First-principles data

Y₄Au₃Zn(110) (space group P4/mmm), 7.5 Å thick
functional: DFT-PBEsol
surface energy σ: 1.16 J/m^2

Co2AgCu2Al5 (space group Cm), (010) surface, 8.0 Å film
functional: optB88-vdW
remark: doubtful: it includes the strain energy of another functional's geometry
surface energy σ: 1.63 J/m^2